Crystal  Space group  Case  Method  Result
ZrPt7  Fm-3m  -  PBEsol  ΔH_f -0.50 eV atom⁻¹
RuPdInGa  Pmmm  -  HISS  theoretical band-gap energy 0.00 eV
In2Si2S3O3  P1  -2% uniaxial strain along [001]  PBEsol  mean atomic volume 16.9 Å3/atom
LaRhNiP2  I-4m2  -  PBEsol  bulk modulus 144 GPa